DFT results

DFT (r2SCAN) gives La2Rh3PdSn4 in P-4m2 a density of states at the Fermi level with spin-orbit coupling of 0.67 per eV per atom.